DFT results

[HISS] molecular O2 trapped interstitially in an amorphous In/Ga/Zn oxide, In:Ga:Zn = 1:2:1, at a site beside a void where it rests at charge 0 as a triplet O2 molecule, with O bonded to no metal, and O bonded to no metal (remark: a learned potential made the glass; not checked against measurements, and a related check on crystals missed; one site in one model): E_CBM - E(0/−) = 1.17 eV
[r2SCAN on r2SCAN+rVV10 geometries] hydrogenated amorphous silicon carbonitride (SiCN:H) with 21% H (modelled as Si46N32C26H28), one He atom, at one cell's bottleneck, in a ring of 6 Si, 4 C and 2 N atoms, centred 1.35 Å from the nearest atom of the undisturbed glass, closest contact He to H 1.80 Å (remark: not checked against measurements; the glass is a bond-switching model): overall permeation barrier along the optimal minimum-energy path (MEP) through the glass, referenced to the isolated gas species = 1.32 eV, bottleneck energy of the easiest diffusion path through the glass, relative to the most stable site = 1.31 eV
[LDA] layered Ruddlesden-Popper perovskite Ba2HfO4, (001) film at +2% biaxial strain, space group P42/ncm, the ideal Ruddlesden-Popper cell's axes a ≤ b (remark: the same calculation in r2SCAN+rVV10 missed its lab check; functionals give different space groups; r2SCAN+rVV10 missed a lab check of how strain shifts anatase's soft mode): soft-mode frequency ω_s in the a direction = 90 1/cm, soft-mode frequency (E ∥ b) = 90 1/cm, frequency of the c-polarised soft phonon = 145 1/cm, ratio of the soft-mode dielectric strength to the ionic permittivity along a = 0.65, soft-mode fraction of the ionic dielectric constant along b = 0.65, soft-mode fraction of the ionic dielectric tensor component ε_ion,cc = 0.36
[r2SCAN on HSE06 geometries] zinc-blende Si0.5Ge0.5, complex formed by a carbon-on-silicon substitution and a vacancy on the silicon sublattice, an ordered alloy, charge -1, spin 1/2, about Cs symmetry, nucleus: Si with 4 Ge at 2.39 to 2.50 Å, 4.29 Å from the atom with the most spin, mean of 2 alike (remark: the ground state is unsure; may be spin-contaminated): spin-up minus spin-down electron count in the atom's Voronoi cell = -0.013 electrons
[r2SCAN + Boltzmann transport with a constant mean free path] Chevrel phase Mo6LiSe8 (space group R-3, No. 148), r2SCAN structure (remark: not checked against measurements): orbital MR (B ⊥ I, Bλ = 100 T nm, three-axis average) = 1.4 %, orbital MR (B ⊥ I, Bλ = 1000 T nm, three-axis average) = 45 %, orbital contribution to the longitudinal magnetoresistance at Bλ = 100 T nm, averaged over x, y and z = 0.82 %, orbital contribution to the longitudinal magnetoresistance at Bλ = 1000 T nm, averaged over x, y and z = 20 %
[ωB97M-V//ωB97X-D3(BJ)] gaseous NbBr3, name: niobium tribromide: ground-state spin multiplicity (2S + 1) = 3
[r2SCAN] monoclinic (P21/c) ZrO2 with Y on 6.25% of the cation sites and F on 3.12% of the anion sites, stress-free, one quasi-random Zr30Y2O62F2 cell (remark: not checked against measurements): smallest of the three pseudocubic lattice parameters = 5.181 Å, intermediate pseudocubic lattice constant = 5.228 Å, longest pseudocubic axis = 5.358 Å
[r2SCAN+rVV10] Pca2₁ ZrO2 with 3.12% Be on cation sites, compensated by vacancies on 1.56% of O sites, (111) film at +2% biaxial strain, one quasi-random Zr31BeO63 cell, single domain, axis 1 the long one and 3 along the polarization as counted from fluorite (remark: not checked against measurements): out-of-plane d33,f of a substrate-clamped film = 1.17 pm/V
[optB88-vdW//rev-vdW-DF2] the reaction RhCl(CO)2* + AlCl2* → Rh(CO)2* + AlCl3* on Al/Rh-terminated RhAl(110) (remark: the same calculation in rev-vdW-DF2 missed its lab check; close to its periodic image, so may depend on the cell's size; the saddle is only one stage's, and another may be higher; DFT didn't follow the whole path; the top lies below the separated reactants or products): E_TS − E_IS, with the reactants adsorbed separately as the initial state = -0.12 eV
[rev-vdW-DF2] reaction Mo((CH3)3CN)2(N(CH3)2)(NH2)* → Mo((CH3)3CN)2(HN(CH3)2)(NH)* on Mo/N-terminated β-Mo2N(001): transition-state N–H bond length for the bond being broken = 1.30 Å, N–H distance in the transition state, forming bond = 1.29 Å, magnitude of the imaginary frequency at the transition state in the rigid-slab approximation = 1364 1/cm, Q_ads^TS (Bader, net) = -1.28 e, zero-point energy correction to the forward activation energy = -0.19 eV
[PBE0-D3(BJ)//ωB97X-D3(BJ)] gaseous ZnEt2(NCMe), name: (acetonitrile)diethylzinc (remark: not checked against measurements): VIE = 7.58 eV, adiabatic ionization energy = 6.82 eV
[optB86b-vdW] AbA–BcB stacking of bilayer MoSSe with its Se-Mo-S sheets in Se-to-Se contact, sites lettered from the bottom, anions in capitals (remark: not checked against measurements; sensitive to the choice of valence shells): d_int (distance between the layers' facing atomic planes) = 3.226 Å
[r2SCAN + Boltzmann transport with a constant mean free path] monoclinic Bi2Pd, r2SCAN structure, axes b < c < a (remark: this method missed its lab check): single-band carrier concentration at 295 K from the absolute value of the mean R_H = 2.81 ×10²² cm⁻³, μ_H/λ at 295 K (mean free path λ in nm) = 1.27 cm² V⁻¹ s⁻¹
[r2SCAN+rVV10//rev-vdW-DF2] Ta(CH3C(CH2)(CH3)N)(N(CH3)2)3 adsorbed on Al-terminated Al3Ta(110) (remark: the same calculation in rev-vdW-DF2 missed its lab check; some starts fell apart, so it may be short-lived): ΔE_form (ref. Ta(s), CH4(g), NH3(g), H2(g)) = 6.23 eV
[RPBE] RuO2(110)-supported W_2 cluster (bare support), lowest form found, including any reaction with the surface (remark: the same calculation in r2SCAN+rVV10 missed its lab check; it reacts with the surface, and a lower structure may well be missing; the slab's magnetism may be an artefact): energy gain per atom on clustering of isolated adatoms (positive if clustering is favourable) = -0.43 eV, ΔE per atom relative to bulk metal = -0.55 eV, per-atom atomization energy of the supported cluster, to free atoms and the bare surface = 8.20 eV
[rev-vdW-DF2//r2SCAN+rVV10] fluorinated m-ZrO2(-111) with 18.0 F/nm², reaction Zr(NMe2)2* + 2 F* → Zr vacancy + ZrF2(NMe2)2(g) at a top Zr atom (originally bonded to already come out onto the surface, 6.4 Å from its site, and has 6 F), in a rebuilt form of the surface, 1.33 nm² cell (remark: not checked against measurements; includes a rearrangement of the surface; the surface has many rebuilt forms, and lower ones may exist; the surface is metastable, as it has a lower form): etch product desorption energy = 2.49 eV
[PBEsol] Si(100)-(2×1) with 0.5 ML NH2 and 0.5 ML H (one of each on every dimer, NH2 all on one side of the row), band of the antisymmetric Mo-O stretch of O bonded to Mo (one mode per cell) at the reacting site after the step N-H* + MoO2Cl2 → N-MoO2Cl* + HCl, 1.2 nm² cell (remark: the product may have lower forms): ν̃_harm = 943 1/cm
[r2SCAN-D4//ωB97X-D3(BJ)] the gas-phase dissociative electron attachment e⁻ + HNMe2 → NHMe + CH3⁻, parent molecule: dimethylamine (remark: not checked against measurements): 0 K thermochemical limit for the reaction = 3.18 eV
[optB88-vdW//rev-vdW-DF2] elementary step SiH3F* → SiH3* + F* on the Si-terminated (011) surface of PtSi (axes b < a < c) (remark: not checked against measurements): Δ_rE for separately adsorbed species = -1.30 eV
[PBE0-D3(BJ)/SMD//B3LYP-D4 with no outer waters] aqueous conversion of [Bi(OH)2(H2O)4]⁺ (roughly octahedral, singlet) to [Bi(OH)2(H2O)3]⁺ (square pyramidal, singlet), balanced by liquid water (remark: not checked against measurements): standard Gibbs energy difference (products − reactants) at 25 °C = -12.2 kJ/mol
[r2SCAN+rVV10 + harmonic transition-state theory on rescaled rev-vdW-DF2 geometries and vibrations] inward F diffusion at stepped Mo(321), 1.8 F atoms/nm², from its most stable site up to 2.15 Å deep to that 2.15 to 4.3 Å deep (remark: not checked against measurements; a host atom moved far off its site): log₁₀ k (T = 200 °C, k in s⁻¹) = 4.4, log₁₀ k (T = 300 °C, k in s⁻¹) = 5.8, log₁₀ k (T = 400 °C, k in s⁻¹) = 6.8
[ωB97M-V//ωB97X-D3(BJ)] gas-phase dissociation GaCl2(NMe2)⁻ → GaCl2⁻ + NMe2 (remark: not checked against measurements): energy change on dissociation at 0 K = 1.21 eV
[HSE06 on r2SCAN geometries] amorphous InGaZnO4 with a low mass density of 5.53 g cm⁻³, O atom (bonded to 1 In, 1 Ga and 1 Zn at 1.82 to 2.18 Å), defect-free, quenched sample 8 (remark: such values missed their lab check; a learned potential made the glass): ¹⁷O quadrupole coupling C_Q (eQV_zz/h) = 4.65 MHz
[CCSD(T)//ωB97X-D3(BJ)] gas-phase dissociative ionization e⁻ + ZnMeCl → ZnCl⁺ + CH3 + 2 e⁻ (remark: not checked against measurements): 0 K thermochemical limit for the reaction = 12.17 eV
[r2SCAN + Landauer transport] interstitial C at an asymmetric Σ75 (3 -4 0)/(2 -11 10) GB in fcc Rh, 52.2°, site ranked 128 of 141 from the most stable by a learned potential, 0.92 solute atoms per nm² (remark: this method missed its lab check on pure metals' clean boundaries): solute-induced increase in specific grain boundary resistance = 0.053 fΩ m², RA = 0.467 fΩ m², average probability that an electron coming from the (3 -4 0) grain is reflected = 52.3 %, average probability that an electron coming from the (2 -11 10) grain is reflected = 51.8 %, area-normalized Landauer conductance = 1.115 ×10¹⁵ S/m²
[r2SCAN] wurtzite Al0.75Sc0.25N co-doped with Zn (8.33% of cation sites) and Zr (8.33% of cation sites), stress-free, one quasi-random Al28Sc12Zr4Zn4N48 cell, single domain (remark: not checked against measurements): stress-form piezoelectric constant (e33) = 2.49 C/m2, stress-form piezoelectric constant (e31) = -0.68 C/m2, stress-form piezoelectric constant (e15) = -0.27 C/m2, e31,f = -2.22 C/m2
[transition-state theory on r2SCAN+rVV10] Ag adatom on Ag(111), 3% biaxial tension (remark: not checked against measurements; only a scale, as the barrier is under 3 kT): adatom hop rate per path along the easy diffusion direction at 25 °C = 1e+11 s⁻¹, adatom hop rate per path along the easy diffusion direction at 100 °C = 1.8e+11 s⁻¹, adatom hop rate per path along the easy diffusion direction at 250 °C = 3.2e+11 s⁻¹, adatom hop rate per path along the easy diffusion direction at 400 °C = 4.4e+11 s⁻¹
[HSE06 on r2SCAN geometries] AlN (aluminum nitride) (space group P6_3mc, No. 186), ordered alloy formed by replacing 1 out of every 8 N atoms with S, wurtzite structure, neutral Al8N7S cell of symmetry P3m1, in tension along [0001], other stresses relaxed (remark: not checked against measurements; earlier instabilities weren't tested): theoretical tensile strength (estimated at the strain of the r2SCAN stress peak) = 30.5 GPa
[HSE06 on r2SCAN geometries] amorphous 2:2:1 indium-gallium-zinc oxide, Ga atom (bonded to 4 O at 1.84 to 1.87 Å) (the higher in coupling of 2 such), defect-free, quenched sample 8 (remark: such values missed their lab check; a learned potential made the glass; the sign means little, as η is near 1): ⁷¹Ga quadrupolar coupling constant C_Q = 12.8 MHz
[r2SCAN+rVV10] SiCl4 on an otherwise clean Ni(100) surface, coverage 1.04 per nm², reacted: split into SiCl (on Ni) and 3 × Cl (on Ni), 3 Si-Cl bonds opened (remark: this method missed its lab check; other products may be lower): energy change on reactive adsorption of the gas-phase molecule (negative if exothermic) = -5.38 eV
[PBE0-D3(BJ)/SMD//B3LYP-D4] aqueous cleavage of the Si-N bond of Si(SiH3)(NH2)2-NHSiH3 (a cluster model of silicon-rich nitride) by water, 3 further explicit waters, in pure water, associative path (remark: this method missed its lab check; ωB97M-V's Si-N barriers are far below those from measured etch rates): ΔG‡ at 25 °C (maximum rise in G from the reactants or any prior minimum) = 67.4 kJ/mol, log10 of the Eyring rate constant per bond (s⁻¹) in pure water at 25 °C = 1.0
[B3LYP-D4/C-PCM] first transition state in the aqueous cleavage of the Si-O bond of Si(OSiH3)3-OSiH3 (a cluster model of SiO2) by acid hydrolysis with H3O⁺, 3 further explicit waters, etchant at 1 mol/L, associative path; at this point: Si-O forms (remark: the vibrations don't confirm a saddle): silicon–oxygen separation along the bond to the leaving group = 1.739 Å, modulus of the imaginary frequency ω_i = 16 1/cm, forming Si–O bond distance = 2.113 Å, ∠(forming bond, bond to LG) = 178 °